ScBi2S4Cl (C2/m)
functional: DFT-HSE06
atomic volume: 24.9 Å³ per atom

HfNb2Sn (010) surface (P21/m), slab thickness = 3.6 Å
functional: DFT-r2SCAN
surface energy per unit area: 2.00 J/m²

Zr2ZnIn (P4/mmm), In_i^0 center, periodic cell with 32 atoms
functional: DFT-PBEsol
remark: doubtful: a label or description may not fit the structure that was computed
electronic DOS in a window of about ±0.4 eV centered on the Fermi energy: 0.750 states/eV per atom

VSbO5 (C2/c), v_V^0 center, periodic cell with 28 atoms
functional: DFT-r2SCAN
average outward movement of the atoms coordinating the defect site: -0.126 Å
maximum displacement of a host atom from its unrelaxed position: 0.705 Å

CsRbHgSn (Amm2), Cs_Rb^0 center, periodic cell with 32 atoms
functional: DFT-r2SCAN
average outward movement of the atoms coordinating the defect site: 0.024 Å
maximum displacement of a host atom from its unrelaxed position: 0.149 Å

Ti3TaMo8 (Immm), Cr_Mo center (next to 9 Mo, 2 Ta and 3 Ti), 1 out of 24
functional: r2SCAN+rVV10
substitution energy: 0.71 eV

TaNb4CN4 (110) surface (I4mm), slab thickness = 6.6 Å
functional: DFT-HSE06
remark: doubtful: it includes the strain energy of another functional's geometry
surface energy per unit area: 1.58 J/m²

Ti2TaNi2Al5 (101) surface (P4/mbm), slab thickness = 7.1 Å
functional: DFT-HSE06
workfunction: 4.01 eV

MgRhIn2 (Cmcm)
functional: DFT-PBEsol
electronic DOS in a window of about ±0.2 eV centered on the Fermi energy: 0.376 states/eV per atom
Voigt–Reuss–Hill shear modulus: 17.80 GPa
Young's modulus (Voigt–Reuss–Hill average): 49.33 GPa
νH: 0.386
aggregate compressional wave velocity VP: 3.564 km s⁻¹
transverse sound velocity vt of the polycrystalline aggregate: 1.537 km s⁻¹

Pd5SnSe2 (I4/mmm), sheet, 1L nanosheet
functional: HSEsol
workfunction: 5.15 eV

W2Mo3S9Se (Cm), sheet, 2-layer stack
functional: r2SCAN+D3(BJ)
remark: doubtful
EA: 4.10 eV

Zr3Co8In (P3m1), Pd substituting for Co (site 2 of 4), 1 in 24
functional: DFT-HSE06
remark: doubtful: it includes the strain energy of another functional's geometry
substitution energy: -0.99 eV

ZrMoO4 (I41/amd)
functional: HISS
net magnetic moment μ: 0.33 Bohr magnetons per atom

Ru3PtAl4 (Pmmm)
functional: OFR2
electronic DOS in a window of about ±0.4 eV centered on the Fermi energy: 0.528 states/eV per atom

AsP3 (Pm), sheet, 2-layer stack
functional: rVV10
remark: doubtful
EA: 4.26 eV

Y4PtIn3, (110) film, film thickness ~10 Å, plane indexed on the ordered lattice, Sc replacing the outermost Y atoms
functional: DFT-PBEsol
mean nearest-neighbor separation: 2.963 Å
thickness between the outermost atoms: 7.382 Å
distance from a substituent to the closest unsubstituted atom of the slab: 2.658 Å

TiPtGa (P63/mmc)
functional: DFT-r2SCAN
electronic DOS in a window of about ±0.4 eV centered on the Fermi energy: 0.626 states/eV per atom

Y5Sc4Rh4 (I4/m)
functional: DFT-HSE06
calculated energy gap: 0.00 eV

Li6S2Se (C2/m), P_S center, 1 out of 8
functional: DFT (LDA)
net spin magnetic moment per cell: 1 μ_B
maximum spin magnetic moment on a single atom: 0.517 μ_B

Sc4AuGa3 (P4/mmm)
functional: DFT-PBEsol
calculated energy gap: 0.00 eV

IrWO5 (Pm)
functional: DFT-r2SCAN
electronic DOS in a window of about ±0.4 eV centered on the Fermi energy: 0.246 states/eV per atom

Sn2SiN4 (Imma)
functional: DFT-HSE06
mean separation ⟨d⟩ between tin and its 4 closest neighbors: 2.090 Å

La2Au3Al4Si2 (Cmmm), B_i^0 center, periodic cell with 33 atoms
functional: DFT-r2SCAN
electronic DOS in a window of about ±0.4 eV centered on the Fermi energy: 0.310 states/eV per atom

NiAgCu2 (R-3m)
functional: DFT-PBEsol
ΔHf: 0.13 eV atom⁻¹